Simulation summary

Compound	Space group	Case	Functional	Remark	Result
TiSSe	Cmc2₁	-	r2SCAN+D3(BJ)	-	DOS within ~0.4 eV of EF 0.289 states/eV per atom
Ba₅SnS₆	C2/m	-	HSE06 hybrid DFT	-	volume per atom 31.5 Å³ per atom
CsRb3Au4	R-3m	(10-10) surface, 8.3 Å film	AM05	-	electron affinity 2.08 eV
YTaGe	I4/mmm	-	r2SCAN meta-GGA	-	unit-cell edge length a 4.012 Å; c 15.73 Å
In₂BiSe₄	Imma	As atom occupying a Se lattice site (next to 1 Bi and 3 In), 1 out of 16	GGA-PBEsol	-	DOS within ~0.4 eV of EF 0.215 states/eV per atom
Ca2Cu4SiGe	P-3m1	Li substituting for Cu (next to 3 Cu and 3 Si), 1 in 16	MACE-MPA-0 (machine-learned potential)	-	substitution energy E_sub 0.07 eV
CoSb2O3Br2	-	sheet	r2SCAN meta-GGA	-	electron affinity 3.95 eV
LaGa₃	C2/m	-	r2SCAN meta-GGA	-	unit-cell edge length a 11.52 Å; b-axis lattice constant 4.280 Å; c 7.287 Å; crystallographic density Dx 6.708 g/cm^3; mean nearest-neighbor separation 2.687 Å; β (conventional cell) 106.4 deg
PuPt₂Si₂	P4/nmm	Ga atom occupying a Si lattice site (4-fold site), 12.5% Ga substitution	GGA-PBEsol	not the ground state	unit-cell edge length a 4.163 Å; c 9.923 Å; average distance from the impurity site to the 4 nearest atoms 2.485 Å; volume change per atom 0.667 %
W₄Sn₂TeS₇Se₄	P1	two solute atoms near each other	rVV10	doubtful: the cells may differ in a second way, such as a distortion that only some of them made, so their differences needn't come from the stated change	computed gap between the highest occupied and lowest unoccupied levels 0.141 eV
CaHf4S8	R-3m	neutral Hf vacancy (site 1 of 2), 26-atom cell, from the pure elements	GGA-PBEsol	-	energy of formation 5.06 eV
CsCuCdSe₂	Cmme	-	DSH	-	computed energy band gap 3.57 eV
In₆GaAs₂PSb₄	Cm	-	PET-MAD-S 1.6+D3(BJ) (machine-learned potential)	-	E_f -0.24 eV/atom
Sn2SiGe3	I-4m2	(100) surface, 6.3 Å film, hydrogen-capped	r2SCAN meta-GGA	-	electron affinity 3.55 eV
Mg₃Sc₃Rh₂	P-62m	Hf atom occupying a Sc lattice site, 1 out of 9	BEEF-vdW	-	DOS within ~0.4 eV of EF 0.760 states/eV per atom
Ir2Pd3	R-3m	-	GGA-PBEsol	-	B0 265 GPa